First-principles data

Crystal, Space group, Method, Result
TaWV2C4, P2/m, DFT-PBEsol, density of states N(E) averaged over approximately E_F ± 0.2 eV 0.447 states/eV per atom; polycrystalline shear modulus in the Voigt-Reuss-Hill approximation 223.1 GPa; Hill-averaged Young's modulus 549.2 GPa; Poisson's ratio (Voigt–Reuss–Hill average) 0.231; polycrystalline longitudinal sound velocity 7.609 km s⁻¹; isotropic aggregate V_S 4.501 km s⁻¹
Ge2Bi2O5, P-3m1, DFT (LDA), density of states N(E) averaged over approximately E_F ± 0.2 eV 0.127 states/eV per atom